Simulation summary

CsSnCl$_3$ (cesium tin chloride) [R3m] by r2SCAN+rVV10 → maximum zone-center phonon frequency (no LO–TO splitting) 116 cm⁻¹, Raman efficiency of the most intense line between 150 and 450 cm⁻¹ 0.0 10⁻⁹ per cm and steradian, total Raman scattering efficiency in the 150–450 cm⁻¹ range (excluding LO modes) 0.0 10⁻⁹ per cm and steradian